{"formula": "triiron silicide (Fe3Si)", "sg": "P63/mmc, #194", "case": "(0001) facet, 6.1 Å thick", "xc": "HSE06 hybrid DFT", "net magnetic moment μ [Bohr magnetons per atom]": 2.0}
{"formula": "CuAcTeO6", "sg": "P312, #149", "case": "(11-20) facet, 10.4 Å thick", "xc": "GGA-PBEsol", "net magnetic moment μ [Bohr magnetons per atom]": 0.1}
{"formula": "Cu5Co3", "sg": "R-3m, #166", "case": "(11-20) facet, 6.2 Å thick", "xc": "GGA-PBEsol", "net magnetic moment μ [Bohr magnetons per atom]": 0.6}
{"formula": "IrCr", "sg": "Cmmm, #65", "case": "(1 0 0) facet, 8.6 Å thick", "xc": "r²SCAN+rVV10", "remark": "doubtful: the run may have ended in a false, metastable or unconverged electronic or spin state", "net magnetic moment μ [Bohr magnetons per atom]": 1.3}
{"formula": "Co2Ir3W", "sg": "C2/m, #12", "xc": "HSE06 hybrid DFT", "net magnetic moment μ [Bohr magnetons per atom]": 0.7}
{"formula": "Fe2YGe2", "sg": "I4/mmm, #139", "case": "(1 0 0) facet, 5.9 Å thick", "xc": "r2SCAN meta-GGA", "net magnetic moment μ [Bohr magnetons per atom]": 0.9}
{"formula": "Np2NSb", "sg": "R-3m, #166", "case": "(11-20) facet, 8.3 Å thick", "xc": "DFT-LDA", "net magnetic moment μ [Bohr magnetons per atom]": 1.9}
{"formula": "GdPt2Si2", "sg": "P4/nmm", "xc": "GGA-PBEsol", "net magnetic moment μ [Bohr magnetons per atom]": 1.4}
{"formula": "Cu2Ni3Co", "sg": "P3m1, #156", "case": "(11-20) facet, 3.7 Å thick", "xc": "r²SCAN+rVV10", "net magnetic moment μ [Bohr magnetons per atom]": 0.7}
{"formula": "Ni8PtCo2", "sg": "C2/m, #12", "case": "(1 0 0) facet, 12.3 Å thick", "xc": "BEEF-vdW", "net magnetic moment μ [Bohr magnetons per atom]": 0.8}
{"formula": "perovskite CrInO3", "case": "(1 0 0) facet, 8.0 Å thick", "xc": "r²SCAN+rVV10", "remark": "not the ground state", "net magnetic moment μ [Bohr magnetons per atom]": 0.6}
{"formula": "FeYGe", "sg": "I4/mmm, #139", "xc": "GGA-PBEsol", "net magnetic moment μ [Bohr magnetons per atom]": 0.1}